DFT results

| Crystal | Symmetry | Case | Theory | Remark | Result |
|---|---|---|---|---|---|
| a-GaZnO (Ga:Zn = 5:1) | - | O atom (bonded to 2 Ga and 1 Zn; 2.02 Å from the defect) at interstitial H (charge -1; as a hydroxyl; nearest metals Ga at 2.4 Å, Ga at 2.5 Å, Ga at 2.5 Å, Ga at 2.7 Å and Ga at 2.9 Å) | r²SCAN | such values missed their lab check; a learned potential made the glass; metals trap two of the electrons; includes a lasting rearrangement of the glass | C_Q(¹⁷O) 5.79 MHz; electric field gradient asymmetry parameter 0.63 |
| the reaction AlH(CH3)2* → Al(CH3)2* + H* on Al/Ni-terminated NiAl(110) precovered with 2.4 dmap per nm² | - | 1.64 nm² cell, dmap: 1-dimethylamino-2-propoxide | r2SCAN+rVV10//rev-vdW-DF2 | the same calculation in rev-vdW-DF2 missed its lab check on clean surfaces' barriers; the layer has a lower arrangement that the search missed; any barrier to entering the layer is left out; only an estimate, as no saddle converged; the top lies below the separated reactants or products | E$_{a}$,app (from the gas-phase reactant) -2.12 eV |
| β-Ga2O3 | C2/m | Ca on Ga's site next to F on O's site, charge 0, on the O site with 3 Ga at 1.84 to 1.94 Å and the Ga site with 6 O at 1.94 to 2.07 Å, atom: F with 2 Ga at 1.91 to 2.15 Å and 1 Ca at 2.25 Å, part of the defect | r2SCAN ΔSCF | such values missed their lab check, which had only other elements | F 1s XPS chemical shift vs. F on the O site (q = +1) -0.34 eV; F 1s initial-state CLS vs. F_O (q = +1) -0.56 eV; final-state relaxation contribution to the F 1s BE shift (reference: F on the O sublattice at charge +1) 0.22 eV |
| β-Si$_{3}$N$_{4}$ (0001) surface without adsorbates | - | C atom (in C4H9Si; bonded to 3 H and Si) of reacted SiMe4 (split into C4H9Si (on Si) and 3 × H (on N)), at a coverage of 0.67/nm² | r2SCAN+rVV10 | the surface is metastable, as it has a lower form; other products may be lower | C-H bond distance 1.09 angstrom; C-Si bond distance 1.88 angstrom; height h above the top non-H atom of the adsorbate-free slab 3.8 angstrom |
| Ta segregated to the coincidence interface between Ru(0001) and N-terminated wurtzite AlN(000-1) | - | one impurity atom per 0.76 nm², near-coincidence match of 4:3 surface cells, in-plane rotation 30°, misfit accommodated by straining AlN 0.5% and 0.5% | RPBE | not checked against measurements; an idealized interface, with no sites tried inside the AlN | segregation energy at the most stable site, relative to a substitutional site in bulk Ru (negative = favorable segregation) -1.29 eV |
| α-cristobalite SiO2(101) with 4.9 single silanols per nm² | - | band of the bend of OH bonded to Si (mixed with the Si-O stretch of OH bonded to Si; motion of the slab's own bonds; the higher in wavenumber of 2 such; one mode per cell) at the reacting site before the step O-MoCl4* + BEt3 → O-MoEtCl3* + BEt2Cl (earlier: MoCl5 binds at O-H and loses Cl as HCl), 1.6 nm² cell | rev-vdW-DF2 | such values missed their lab check in r2SCAN+rVV10 | ω$_{harm}$ 970 1/cm |
| the reaction Ru(EtCp)(dmpd)* + H* → Ru(EtCp)* + Hdmpd* on Ru(10-15) | - | Hdmpd: 2,4-dimethyl-1,3-pentadiene, dmpd: 2,4-dimethylpentadienyl | harmonic transition-state theory on RPBE//rev-vdW-DF2 | an adsorbate's ring lies on the surface, and has nearly left its metal; the barrier may be far too high, as the path may not begin at the reactant's lowest pose; only an estimate, as no saddle converged | 300 °C reverse rate constant per site at unit coverages, log10(k/s⁻¹) -16.9 |
| Σ11 (332)[1-10] symmetric tilt grain boundary in bcc Mo | - | tension normal to the boundary at 0 K, lateral lattice fixed, 38-site bicrystal, minimum width 4.5 Å, boundary spacing 13 Å, 450 eV cutoff | r²SCAN | not checked against measurements; usually a few % past an instability | ideal tensile strength (maximum normal stress) 27.2 GPa |